MACE-MPA-0 (machine-learned potential) predicts that trigonal Ge3Sn8C in P3m1, No. 156 has a bulk modulus of 43 GPa.
SevenNet-0 (machine-learned potential) gives Ni5Cu in P-6m2 a bulk modulus of 190 GPa.
r²SCAN gives tetragonal Sc-Zr-Cd compound Sc4ZrCd5 in P4/mmm, No. 123 (lattice fixed to that of Sc4ZrZn5) a bulk modulus of 153 GPa.
SevenNet-0 (machine-learned potential) predicts that monoclinic magnesium iron tantalum nitride Mg2FeTaN4 in P2/m, No. 10 (remark: not the ground state) has a bulk modulus of 160 GPa.
PET-OMAD-S (machine-learned potential) predicts that orthorhombic vanadium carbide V3C in Pmmn, No. 59 has a bulk modulus of 204 GPa.
PBEsol predicts that orthorhombic Cr-Co compound CrCo2 in Pnma, No. 62 has a bulk modulus of 294 GPa.
PBEsol predicts that Mg2Cd2S3Se in R3m has a bulk modulus of 57 GPa.
r²SCAN predicts that MnS in I-4m2 has a bulk modulus of 61 GPa. When MnS (Fm-3m) is measured, the bulk modulus is 72 GPa.